HSE predicts that BSb [F-43m] has a net moment of 0.00 μB per atom.